Computed values

Q: What does DFT (r2SCAN) give for the Σ5 (310)[001] symmetric tilt coincidence-site-lattice boundary in CsCl-type IrAl with Mg occupying the Ir site (solute coverage of one atom per 0.85 nm²) (remark: not checked against measurements)?
A: The energy of the solute at its most stable segregation site minus that on a substitutional site in bulk IrAl is -1.05 eV.